{"compound": "tetragonal iron mononitride", "space_group": "I4/mmm", "method": "PBEsol", "calculated band gap Eg [eV]": 0.0}